crystal, space group, case, method, remark, result
ordered Hf₀.₈Zr₀.₂Co, "P4/mmm, tetragonal", -, MS-B86bl, doubtful, density of states within about 0.2 eV of the Fermi level 0.522 states/eV per atom; spin polarisation near the Fermi level 61.33 %
MoCo4Al5, P4/mmm, -2% biaxial strain in the (100) plane, r2SCAN meta-GGA, "doubtful: the average over energy may be far from the value at the Fermi level itself, and can even change the other way", density of states within about 0.2 eV of the Fermi level 0.550 states/eV per atom
WNi8, I4/mmm, +2.4% uniaxial strain along [100], HSE06 hybrid DFT, -, "density of states within about 0.2 eV of the Fermi level 0.607 states/eV per atom; energy relative to the unstrained cell 4.545 meV/atom; uniaxial stress, positive in tension 4.952 GPa"
As₄Hg₂SiSn, "I-42m, tetragonal", -, r2SCAN meta-GGA, -, density of states within about 0.2 eV of the Fermi level 0.087 states/eV per atom
Al₅PdY, "P4/mmm, tetragonal", under uniaxial strain of +1% in the [100] direction, GGA-PBEsol, -, "density of states within about 0.2 eV of the Fermi level 0.312 states/eV per atom; energy relative to the unstrained cell 0.956 meV/atom; uniaxial stress, positive in tension 1.711 GPa"
Ti6AlGaN2, Amm2, on the lattice of Zr6AlGaN2, GGA-PBEsol, -, density of states within about 0.2 eV of the Fermi level 0.775 states/eV per atom
Co₃TaW, "Cc, monoclinic", -, BLYP, -, density of states within about 0.2 eV of the Fermi level 0.800 states/eV per atom
Co₆GeV, "P4/mmm, tetragonal", -, GGA-PBEsol, -, density of states within about 0.2 eV of the Fermi level 1.204 states/eV per atom; spin polarisation near the Fermi level -53.62 %; largest spin moment on one atom 1.481 μB
Li₂O₃Ru, "Immm, orthorhombic", -, GGA-PBEsol, -, density of states within about 0.2 eV of the Fermi level 0.425 states/eV per atom; spin polarisation near the Fermi level -14.19 %; largest spin moment on one atom 0.501 μB
B₂Fe₃, "P4/mbm, tetragonal", -, TASK, -, density of states within about 0.2 eV of the Fermi level 0.365 states/eV per atom; spin polarisation near the Fermi level -36.33 %; largest spin moment on one atom 2.678 μB
Rh₈V, "I4/mmm, tetragonal", at 3 GPa, HISS, "doubtful: the average over energy may be far from the value at the Fermi level itself, and can even change the other way", density of states within about 0.2 eV of the Fermi level 0.621 states/eV per atom
Sb₂Te₃, "R-3m, rhombohedral", in the unit cell of Pt₂Te₃, DFT-LDA, doubtful, density of states within about 0.2 eV of the Fermi level 0.384 states/eV per atom
EuGe2-type BaSi₂, -, biaxially strained by -0.75% in the (11-20) plane, WC, -, density of states within about 0.2 eV of the Fermi level 0.282 states/eV per atom; mean Fermi velocity 6.115 10⁵ m/s
CoGeNi₂, "P4/mmm, tetragonal", -, v2-sregTM, -, density of states within about 0.2 eV of the Fermi level 0.457 states/eV per atom; mean Fermi velocity 2.021 10⁵ m/s; spin polarisation near the Fermi level -48.12 %; largest spin moment on one atom 0.776 μB
FeGaNiTi, "F-43m, cubic", -, mBEEF, not the ground state, density of states within about 0.2 eV of the Fermi level 0.380 states/eV per atom; mean Fermi velocity 3.717 10⁵ m/s; spin polarisation near the Fermi level 70.02 %; largest spin moment on one atom 1.278 μB
V2Cu3, I4/mmm, -, DFT-LDA, "doubtful: the average over energy may be far from the value at the Fermi level itself, and can even change the other way", density of states within about 0.2 eV of the Fermi level 0.994 states/eV per atom
BiLaS, "P4/nmm, tetragonal", biaxially strained by -0.8% in the (001) plane, vdW-DF-cx, "doubtful: the k-mesh, or the interpolation on it, may be too coarse", density of states within about 0.2 eV of the Fermi level 0.100 states/eV per atom
Ca₂N₅Zr₂, "P4/mmm, tetragonal", -, GGA-PBEsol, -, density of states within about 0.2 eV of the Fermi level 0.508 states/eV per atom
AuBaGaZn₂, "I4mm, tetragonal", -, r2SCAN+rVV10, -, density of states within about 0.2 eV of the Fermi level 0.506 states/eV per atom
AsLa₄SnTe₂, "P2/m, monoclinic", -, HSE06 hybrid DFT, -, density of states within about 0.2 eV of the Fermi level 0.291 states/eV per atom; shear modulus (Hill average) 33.43 GPa; Young's modulus (Hill average) 83.88 GPa; Poisson's ratio (Hill average) 0.255; longitudinal speed of sound in a polycrystal 4.028 km/s; transverse speed of sound in a polycrystal 2.311 km/s
FeCo3N, Pm-3m, -1.2% uniaxial strain along [110], HSE06 hybrid DFT, -, density of states within about 0.2 eV of the Fermi level 0.083 states/eV per atom; spin polarisation near the Fermi level -21.09 %; largest spin moment on one atom 3.407 μB
CaMnMoP₂, "I-4m2, tetragonal", in the unit cell of CaCrMnP₂, r2SCAN meta-GGA, doubtful: it relaxed to a cell whose proportions differ from the given one's by over 8%, density of states within about 0.2 eV of the Fermi level 0.507 states/eV per atom; spin polarisation near the Fermi level -5.19 %; largest spin moment on one atom 3.128 μB
Pd₅Re, "Cmmm, orthorhombic", -, TM, -, density of states within about 0.2 eV of the Fermi level 0.937 states/eV per atom
PuSi, "F-43m, cubic", -, GAM, not the ground state, density of states within about 0.2 eV of the Fermi level 6.019 states/eV per atom; mean Fermi velocity 0.668 10⁵ m/s; spin polarisation near the Fermi level 66.91 %; largest spin moment on one atom 5.416 μB; energy relative to the Pnma structure 1398 meV/atom
CrPTi, "P-62m, hexagonal", -, LAK, -, density of states within about 0.2 eV of the Fermi level 0.503 states/eV per atom
Ag₄AlSc₅, "P4/mmm, tetragonal", -, HSE06 hybrid DFT, -, density of states within about 0.2 eV of the Fermi level 0.529 states/eV per atom
Ge₂Ni₂Yb, "I4/mmm, tetragonal", under uniaxial strain of +3% in the [001] direction, GGA-PBEsol, doubtful: two programs disagree under PBEsol, density of states within about 0.2 eV of the Fermi level 0.650 states/eV per atom; energy relative to the unstrained cell 4.542 meV/atom
Ir₇Ni₃, "C2/m, monoclinic", biaxially strained by +2.25% in the (001) plane, BEEF-vdW, -, density of states within about 0.2 eV of the Fermi level 1.474 states/eV per atom; spin polarisation near the Fermi level 1.31 %; largest spin moment on one atom 0.471 μB
MgSnBi2, P4/mmm, on the lattice of CdSnBi2, GGA-PBEsol, doubtful, density of states within about 0.2 eV of the Fermi level 0.568 states/eV per atom; mean Fermi velocity 7.722 10⁵ m/s
L12-ordered Fe₃Pt, -, under uniaxial strain of +3% in the [110] direction, r2SCAN meta-GGA, "doubtful: the cells may differ in a second way, such as a distortion that only some of them made, so their differences needn't come from the stated change", density of states within about 0.2 eV of the Fermi level 0.624 states/eV per atom
CsCl-type PbTe, -, at 1.5 GPa, r2SCAN+SOC, -, density of states within about 0.2 eV of the Fermi level 0.653 states/eV per atom; mean Fermi velocity 5.437 10⁵ m/s
AgMgPd₂, "Fm-3m, cubic", -, AM05, -, density of states within about 0.2 eV of the Fermi level 0.196 states/eV per atom; mean Fermi velocity 9.573 10⁵ m/s